Calculated properties

Crystal & Case & Theory & Remark & Electric quadrupole coupling constant C_Q of the ²H nucleus [MHz] & Electric field gradient asymmetry parameter \\
\hline
reduced-density amorphous InGaZnO$_4$ (ρ = 4.75 g cm⁻³) & H atom (of a hydroxyl; nearest O at 0.989 and 1.81 Å; its O has Ga at 1.94 Å (which has 4 O), Zn at 2.19 Å (4 O), Zn at 2.21 Å (4 O)) at interstitial H (charge +1; as a hydroxyl; nearest metals Ga at 2.4 Å, Ga at 2.6 Å, Zn at 2.7 Å, Zn at 2.9 Å and In at 3.2 Å) & r2SCAN & such values missed their lab check, which had only other elements; a learned potential made the glass & 0.225 & 0.05 \\